When the reaction F* + H* → HF(g) (recombinative desorption) at facing atoms of two dimer rows (Si-F and Si-H) on Si(001) 2×1 surface without co-adsorbates (in-plane supercell area 2.36 nm²) is calculated with HSE06-D3(BJ)//r2SCAN+rVV10 (remark: not checked against measurements; a state with two lone dangling bonds may have a lower, spin-polarized form), the ΔE to the non-interacting products (reaction energy) is 2.63 eV, the E_rxn, adsorbed final state, no desorption is 2.29 eV and the energy of desorption of the gaseous product is 0.34 eV.

When a surface O atom (bonded to 2 La, and to Si of the adsorbate; 0.1 Å above the adsorbate-free surface's top heavy atom) beside reacted SiHCl3 (split into Cl2HSi (on O) and Cl (on La)) on hexagonal La2O3(0001) hydroxylated to 10.0 OH groups/nm² (areal coverage of 0.83 per square nanometer) is calculated with PBEsol ΔSCF on r2SCAN+rVV10 geometries (remark: its lab check passed, but had no case like this; one of several forms of this termination; the surface is metastable, as it has a lower form; the substrate's O line converged slowly; other products may be lower; a little less sure, as it converged slowly), the O 1s BE shift from the substrate signal is 2.23 eV.

We ran r2SCAN on interstitial Na at the core of the pure screw threading dislocation with b = [0001] in hexagonal GaN in P63mc (b = [0001], u = [0001], lowest-energy core of those found, linear defect density 1/(10.4 Å)) and found that its nearest-neighbor distance of Na at the dislocation core, charge state +1 is 2.08 angstrom, its Löwdin Q(Na), core site, charge state +1 is 0.84 e, its distance from the dislocation core center to the most stable site, q = +1 is 1.2 angstrom and its percentage excess in Voronoi volume, in the pristine core, at its preferred site in charge state +1 is 3.5 %.

We ran PBEsol ΔSCF on r2SCAN+rVV10 geometries on an O atom (in ClMoO2; bonded to Mo; one of 2 alike) of the adsorbed product of the step S-H* + MoO2Cl2 → S-MoO2Cl* + HCl on Ge(100)-2×1 surface saturated with H–Ge–Ge–SH dimers, all oriented the same way within a row (areal coverage of 0.78 per square nanometer) (remark: not checked against measurements; the product may have lower forms; less sure, as electrons probably drifted into a level that the hole pulls down) and found that its ΔBE(O 1s) vs. O bonded to Mo in MoO2Cl2(g) is -2.87 eV.

When Tc on Al's site in wurtzite AlN in P63mc (net spin 1 μB at charge +1 and 0 μB at charge 0) is calculated with HSE06 (remark: such energies were too low in their lab check), the vertical transition energy for radiative electron capture, initial charge state +1 is 2.07 eV, the vertical photoionization energy for electron emission from charge state 0 is 3.44 eV, the vertical emission energy for radiative capture of a hole by the defect in charge state 0 is 2.15 eV and the vertical photoionization energy for hole emission from charge state +1 is 3.52 eV.

When interstitial C paired with V substituting for Cu in cubic Cu in Fm-3m (108 atoms in the defect-free supercell) is calculated with r2SCAN (remark: not checked against measurements), the binding energy (most stable structure identified, positive for attraction and negative for repulsion) is 0.994 eV.

When an O atom (bonded to 2 Ga and 1 Zn at 1.83 to 1.95 Å) in amorphous Ga-Zn oxide (Ga:Zn = 1:5) (defect-free, quenched sample 3) is calculated with LAK on r2SCAN geometries (remark: such values missed their lab check; a learned potential made the glass), the ¹⁷O quadrupole coupling C_Q (eQV_zz/h) is 3.90 MHz.

When 1L-NbOBr2 in the NbOI2-type phase (under -1% biaxial strain, relaxed from a polar initial structure) is calculated with HSE06 on r2SCAN+rVV10 geometries (remark: not checked against measurements), the 2D electric polarization in the plane of the sheet is 81 pC/m and the Z_eff per metal atom over its polar displacement is 10.0 e.